{"compound": "1T-MnSe₂", "system": "+2.25% biaxial strain in the (0001) plane, other dimensions held", "method": "r²SCAN+rVV10", "nearest-neighbor distance averaged over all atoms [Å]": 2.509, "minimum first-shell coordination distance d_min of Se [Å]": 2.509, "maximum first-shell bond length around selenium [Å]": 2.509}
{"compound": "AlPtMoW", "space_group": "F4̄3m", "system": "on the lattice of WMoNiAl", "method": "r2SCAN", "nearest-neighbor distance averaged over all atoms [Å]": 2.640, "average distance from the Pt site to its 8 nearest neighbors [Å]": 2.640}